First-principles data

trigonal platinum ditelluride (No. 164), after r2SCAN structural relaxation; PBEsol + Boltzmann transport with a constant mean free path (remark: the same calculation in r2SCAN missed its lab check; without dispersion, so weakly bound layers or chains may lie too far apart); apparent carrier density from the size of the mean Hall coefficient at 295 K: 0.738 ×10²² cm⁻³; Hall mobility at 295 K per nm of mean free path: 4.04 cm²/(V s)
clean W(110) surface, (dimethylamino)trimethylsilane adsorbed, A = 1.13 nm² per cell; optB88-vdW//r2SCAN+rVV10 (remark: not checked against measurements); molecular adsorption energy (negative if bound): -1.14 eV
InGaZnO₄ in the amorphous phase, In atom (bonded to 5 O; 3.46 Å from the defect) at interstitial H (charge -1; as a hydroxyl; nearest metals Zn at 2.6 Å, Zn at 2.7 Å, In at 2.7 Å, Ga at 3.1 Å and Ga at 3.3 Å); LAK on r2SCAN geometries (remark: such values missed their lab check, which had only other elements; a learned potential made the glass; metals trap two of the electrons, and in HSE06 such forms are almost never as stable as charge +1; includes a lasting rearrangement of the glass); quadrupole coupling C_Q of ¹¹⁵In: -252 MHz
LiIrIn2 (Fm-3m), r2SCAN structure; r2SCAN + Boltzmann transport with a constant mean free path (remark: not checked against measurements); transverse orbital magnetoresistance Δρ/ρ (averaged over three axes, with field times mean free path at 100 T nm): 0.37 %; transverse orbital magnetoresistance Δρ/ρ (averaged over three axes, with field times mean free path at 1000 T nm): 15 %; longitudinal orbital magnetoresistance Δρ/ρ (averaged over three axes, with field times mean free path at 100 T nm): 0.32 %; longitudinal orbital magnetoresistance Δρ/ρ (averaged over three axes, with field times mean free path at 1000 T nm): 11 %
hafnon (hafnium(IV) silicate), titanium-for-hafnium substitution (Ti_{Hf}), ground-state structure at each charge state q; HSE06 (remark: the supercell may bias an open shell's anisotropy; not checked against measurements); lowest principal value of the elastic dipole (positive if it expands the crystal) (charge -2, Fermi level at the valence band top): 7.3 eV; middle principal value of the elastic dipole (positive if it expands the crystal) (charge -2, Fermi level at the valence band top): 9.6 eV; highest principal value of the elastic dipole (positive if it expands the crystal) (charge -2, Fermi level at the valence band top): 14.0 eV
H-terminated Si(100)-(2×1) (one H per dimer atom) after addition of 3.4 HCl per nm², recoil ejection of Cl from the surface, Cl knocked outward at 0° to the surface normal, no atom higher, 1 Cl-Si bond to the substrate, 1.18 nm² supercell at 0 K; r²SCAN (remark: on a coarse k-mesh that may miss the band edges); calculated band gap of the slab (before the kick): 1.90 eV
Mg_Ta defect 4.0 Å beneath the Al-terminated (110) surface of Al₃Ta; BEEF-vdW on rescaled rev-vdW-DF2 geometries (remark: the same calculation in rev-vdW-DF2 missed its lab check on pure metals); substitution energy (Mg taken from solid Mg, Ta returned to solid Ta): 1.68 eV
perovskite SrTiO3 with 4 Ba for Sr in 8 formula units, one quasi-random cell, (001) film at -3% biaxial strain, space group P42mc; DD-PBE0 on r2SCAN+rVV10 geometries (remark: not checked against measurements; for one orientation of the dopants); calculated band gap: 3.52 eV